{"compound": "cubic Ir4Zn3Al", "space_group": "No. 229", "method": "DFT (r2SCAN)", "E_form [eV atom⁻¹]": -0.42}
{"compound": "orthorhombic Cs2SnSb2", "space_group": "No. 72", "method": "DFT (r2SCAN)", "E_form [eV atom⁻¹]": -0.53}